With r²SCAN, we obtain for RbK2Tl3I6 (C2/m) a formation energy of -1.35 eV atom⁻¹.
With LDA, we obtain for cubic Ni4CuSe8 (F-43m, no. 216) (remark: doubtful: it includes the strain energy of another functional's geometry) a formation energy of -0.18 eV atom⁻¹.
Calculations on tetragonal ThCuPO (P4/nmm, no. 129) with r2SCAN+D4 yield a formation energy of -2.22 eV atom⁻¹.
Calculations on tetragonal ordered Rb0.5Li0.5Cl (P4/nmm, no. 129) with WC (remark: doubtful: it includes the strain energy of another functional's geometry) yield a formation energy of -1.93 eV atom⁻¹.
With HSE06, we obtain for SrZn11 (I41/amd) a formation energy of -0.18 eV atom⁻¹.
With rVV10, we obtain for monoclinic NbSn3S8 (P2/m, no. 10) a formation energy of -0.62 eV atom⁻¹.
With r²SCAN, we obtain for rhombohedral PtPd2Te6 (R-3, no. 148) a formation energy of -0.37 eV atom⁻¹.
Calculations on monoclinic BaSrInGaO5 (Cm, no. 8) with GGA-PBEsol yield a formation energy of -2.33 eV atom⁻¹.
With SCAN+rVV10, we obtain for rhombohedral Pt3Cu4 (R3, no. 146) (remark: doubtful: it includes the strain energy of another functional's geometry) a formation energy of -0.14 eV atom⁻¹.
With MACE-MPA-0 (machine-learned potential), we obtain for C15 EuPt2 a formation energy of -0.98 eV atom⁻¹.
With PET-OMat-S (machine-learned potential), we obtain for tetragonal NpFe2Ge2 (I4/mmm, no. 139) a formation energy of -0.17 eV atom⁻¹.
Calculations on orthorhombic Rb2ZrSb2 (Ibam, no. 72) with HSE06 yield a formation energy of -0.60 eV atom⁻¹.
With GGA-PBEsol, we obtain for cubic Li2NiIn (F-43m, no. 216) a formation energy of -0.21 eV atom⁻¹.
Calculations on CsCl-type thorium monoselenide with PET-MAD-S 1.6 (machine-learned potential) yield a formation energy of -1.59 eV atom⁻¹.
With HSE06, we obtain for orthorhombic Ca3RhCu (Pmmn, no. 59) (remark: doubtful: it includes the strain energy of another functional's geometry) a formation energy of -0.24 eV atom⁻¹.
Calculations on tetragonal Mg2Pd (I4/mcm, no. 140) with mBEEF (remark: doubtful: it includes the strain energy of another functional's geometry) yield a formation energy of -0.64 eV atom⁻¹.
With SCAN, we obtain for CuAuAl2Se4 (I-4) a formation energy of -0.63 eV atom⁻¹.
With AM05, we obtain for hexagonal Sr2NiCuP2 (P-6m2, no. 187) (remark: doubtful: it includes the strain energy of another functional's geometry) a formation energy of -0.85 eV atom⁻¹.
Calculations on Lu6IrO12 (R-3) with MACE-MPA-0+D3(BJ) (machine-learned potential) yield a formation energy of -3.33 eV atom⁻¹.
With GGA-PBEsol, we obtain for monoclinic CdAl4Sb3AsSe (Pm, no. 6) a formation energy of -0.26 eV atom⁻¹.
With r²SCAN, we obtain for Ti3Cr3Si2 (R32) a formation energy of -0.26 eV atom⁻¹.
With r2SCAN+D3(BJ), we obtain for BiSbSe4 (P-1) a formation energy of -0.28 eV atom⁻¹.
With MS2, we obtain for Cs4H3Br (Pmmm) (remark: doubtful: it includes the strain energy of another functional's geometry) a formation energy of -0.66 eV atom⁻¹.
Calculations on hexagonal BaMgAu (P-62m, no. 189) with r²SCAN yield a formation energy of -0.56 eV atom⁻¹.